First-principles data

formula  symmetry  theory  result
ordered Hg0.25Cd0.75Te0.25Se0.75  #160  r2SCAN+rVV10  bulk modulus 50 GPa
ScLu2Ba4HO7I2  #107  r2SCAN+U ΔSCF, scaled to measurement  estimated energy of Ce³⁺'s lowest 4f-5d absorption 2.32 eV
Ga2ZnGeN4  #121  hybrid DFT (HSE06)  volume 11.3 Å³/atom
MnIr3Ga2  Immm  DFT (r2SCAN)  density 15.39 g/cm³; energy above competing phases -3 meV/atom; cohesive energy 5.55 eV/atom; states at Fermi level 0.23 per eV per atom
iron(III) sulfate fluoride  #85  DFT (r2SCAN)  formation energy -1.71 eV/atom
Fr2Si4O9  #176  DD-r2SCANH with spin-orbit coupling  calculated band gap 8.37 eV
Co16MoO37Te7  #1  r2SCAN+U+rVV10  formation energy -1.29 eV/atom
Pt2GaSi (platinum gallium silicide)  #31  DFT (r2SCAN)  shear modulus 70 GPa; Young's modulus 185 GPa